Computed values

4H-silicon carbide, -3% equibiaxial strain in (0001); Vashishta (force field); energy relative to the unstrained cell: 28.65 meV/atom; mean in-plane stress, positive in tension: -15.65 GPa